DFT results

| compound | space group | case | method | result | measured |
|---|---|---|---|---|---|
| MgNi2O3 | P4/mmm | - | hybrid DFT (HSE06) | cell volume per atom 9.1 Å³/atom | - |
| GaBrCl2 | Fddd | - | r²SCAN+rVV10 | magnetization M 0.00 μB/atom | - |
| ordered CdTe0.25Se0.75 | P-43m | - | HSE06 with spin-orbit coupling | difference between the direct and fundamental band gaps (HSE06+SOC) 0.00 eV; spin–orbit lowering of the HSE06 gap Eg 0.19 eV | - |
| WIn6O12 | R-3 | neutral O vacancy | DFT (r2SCAN) | change in net magnetic moment per vacancy 0.00 μB | - |
| Mo2WTa2O14 | R-3m | - | r²SCAN+rVV10 | ρ_calc 5.64 g/cc; formation energy ΔEcp relative to the most competing phases 29 meV/atom; atomization energy per atom 6.55 eV/atom | - |
| AgGeF5 | C2/c | - | DFT (r2SCAN) | heat of formation -2.25 eV/atom | - |
| antipolar orthorhombic zirconium(IV) oxide | - | - | DFT (r2SCAN) | Wulff-shape surface energy Σγ_hkl A_hkl/ΣA_hkl 1.27 J m⁻²; Wulff area fraction of the main facet family 52 %; Wulff shape flatness 1.02; Wulff shape elongation 1.02; sphericity Ψ of the equilibrium particle shape 0.91; ΔEf (5 nm particle) -3.610 eV/atom | ZrO2 (monoclinic, P21/c): mean surface energy 1.9 J/m² (surface enthalpy, derived from experimental data) |
| SnIn2MgSb4 | P-42m | - | r²SCAN+rVV10 | heat of formation -0.19 eV/atom | - |